DFT results

B3LYP-D4/C-PCM with no outer waters run on [Sb(C₂H₆O₇P₂)(OH)(H₂O)] in water, seesaw, singlet, ligand bound by 2 phosphoryl O, protonated at alcohol O and phosphoryl O ×2; ligand, in any protonation state: 1-hydroxyethane-1,1-diphosphonate finished: highest harmonic vibrational frequency = 3802 cm^-1
B3LYP-D4/C-PCM with no outer waters run on [Ru(C₈H₅O₄)(OH)(H₂O)₄]⁺ in aqueous solution, octahedral, doublet, ligand bound by 1 carboxyl O, protonated at carboxyl O; ligand, in any protonation state: phthalate finished: highest harmonic vibrational frequency = 3789 cm^-1
B3LYP-D4/C-PCM with no outer waters run on [Co(NCS)(H₂O)₅]⁺ in aqueous solution, octahedral, quartet, ligand bound by 1 N; ligand, in any protonation state: thiocyanate finished: highest harmonic vibrational frequency = 3830 cm^-1
B3LYP-D4/C-PCM with no outer waters run on monoanion [ReO₃(O₂)]⁻ in water solution, roughly trigonal bipyramidal, singlet, ligand bound by 2 O; ligand, in any protonation state: peroxide finished: highest harmonic vibrational frequency = 986 cm^-1
B3LYP-D4/C-PCM with no outer waters run on [Zr(C₃H₃O₄)(OH)(H₂O)₅]2+ (solvent: water), dodecahedral, singlet, ligand bound by 2 carboxyl O, protonated at carboxyl O; ligand, in any protonation state: malonate finished: highest harmonic vibrational frequency = 3819 cm^-1
B3LYP-D4/C-PCM with no outer waters run on aqueous [SbF2(OH)4]⁻, octahedral, singlet finished: highest harmonic vibrational frequency = 3770 cm^-1
B3LYP-D4/C-PCM with no outer waters run on aqueous [Ca(NH2OH)(H2O)7]²⁺, square antiprismatic, singlet, ligand bound by 1 O on N, protonated at amine N; ligand, in any protonation state: hydroxylamine finished: highest harmonic vibrational frequency = 3853 cm^-1
B3LYP-D4/C-PCM with no outer waters run on water-solvated cation CH₆N⁺, singlet; ligand, in any protonation state: methylamine finished: highest harmonic vibrational frequency = 3497 cm^-1
B3LYP-D4/C-PCM with no outer waters run on monoanion [ZnCl₂(OH)(H₂O)]⁻ in water solution, singlet tetrahedral complex finished: highest harmonic vibrational frequency = 3818 cm^-1
B3LYP-D4/C-PCM with no outer waters run on [InF(OH)(H₂O)₄]⁺ in aqueous solution, singlet state, octahedral geometry finished: highest harmonic vibrational frequency = 3808 cm^-1
B3LYP-D4/C-PCM with no outer waters run on [Ga(H₂PO₄)(OH)(H₂O)₄]⁺ in aqueous solution, octahedral, singlet, ligand bound by 1 phosphoryl O, protonated at phosphoryl O ×2; ligand, in any protonation state: phosphate finished: highest harmonic vibrational frequency = 3820 cm^-1
B3LYP-D4/C-PCM with no outer waters run on [Fe(C₂H₇NO)(H₂O)₄]2+ (solvent: water), octahedral, quintet, ligand bound by 1 alcohol OH and 1 amine N, protonated at coordinated alcohol O; ligand, in any protonation state: ethanolamine finished: highest harmonic vibrational frequency = 3833 cm^-1
B3LYP-D4/C-PCM with no outer waters run on monoanion [MoCl₂(OH)₃(H₂O)]⁻ in water solution, distorted octahedral, triplet finished: highest harmonic vibrational frequency = 3826 cm^-1
B3LYP-D4/C-PCM with no outer waters run on aqueous [In(C2H4N4)(OH)(H2O)4]²⁺, octahedral, singlet, ligand bound by 1 ring N, protonated at ring N; ligand, in any protonation state: 3-amino-1,2,4-triazole finished: highest harmonic vibrational frequency = 3805 cm^-1
B3LYP-D4/C-PCM with no outer waters run on aqueous [Ru(C4H5O4)(OH)(H2O)4]⁺, octahedral, doublet, ligand bound by 1 carboxyl O, protonated at carboxyl O; ligand, in any protonation state: succinate finished: highest harmonic vibrational frequency = 3792 cm^-1
B3LYP-D4/C-PCM with no outer waters run on aqueous [Co(C2H8N2)(H2O)4]²⁺, octahedral, quartet, ligand bound by 2 amine N; ligand, in any protonation state: ethylenediamine finished: highest harmonic vibrational frequency = 3830 cm^-1
B3LYP-D4/C-PCM with no outer waters run on [Ru(C₂O₄)(H₂O)₄]⁺ in aqueous solution, octahedral, doublet, ligand bound by 2 carboxyl O; ligand, in any protonation state: oxalate finished: highest harmonic vibrational frequency = 3794 cm^-1
B3LYP-D4/C-PCM with no outer waters run on aqueous [V(OH)2(H2O)4]⁺, octahedral, triplet finished: highest harmonic vibrational frequency = 3824 cm^-1
B3LYP-D4/C-PCM with no outer waters run on C₂H₈O₇P₂ in water, singlet, closed by a hydrogen bond from an acidic OH to another of its oxygens, protonated at alcohol O and phosphoryl O ×4; ligand, in any protonation state: 1-hydroxyethane-1,1-diphosphonate finished: highest harmonic vibrational frequency = 3749 cm^-1
B3LYP-D4/C-PCM with no outer waters run on [MoF₄(OH)₂]2- (solvent: water), oct., spin mult. 3 finished: highest harmonic vibrational frequency = 3755 cm^-1
B3LYP-D4/C-PCM with no outer waters run on aqueous [Ru(C6H6NO6)(H2O)2], octahedral, doublet, ligand bound by 1 amine N and 3 carboxyl O; ligand, in any protonation state: nitrilotriacetate finished: highest harmonic vibrational frequency = 3806 cm^-1
B3LYP-D4/C-PCM with no outer waters run on aqueous [Ni(CH2N5)2(H2O)4], octahedral, triplet, ligand bound by 2 ring N; ligand, in any protonation state: 5-aminotetrazolate finished: highest harmonic vibrational frequency = 3826 cm^-1
B3LYP-D4/C-PCM with no outer waters run on [Al(C₃H₆NO₃)(H₂O)₄]2+ (solvent: water), octahedral, singlet, ligand bound by 1 amine N and 1 carboxyl O, protonated at alcohol O; ligand, in any protonation state: L-serinate finished: highest harmonic vibrational frequency = 3805 cm^-1
B3LYP-D4/C-PCM with no outer waters run on aqueous [Ni(C6H4N3)(H2O)5]⁺, octahedral, triplet, ligand bound by 1 ring N; ligand, in any protonation state: benzotriazole finished: highest harmonic vibrational frequency = 3829 cm^-1